Calculated properties

PET-OMat-S (machine-learned potential) predicts that AuMgNNi$_2$ [P4/mmm] (remark: without LO-TO splitting) has an ω$_{max}$(Γ) of 608 cm-1.

GGA-PBEsol gives NiSi$_2$Ti [P4/nmm] a formation enthalpy of -0.69 eV atom⁻¹.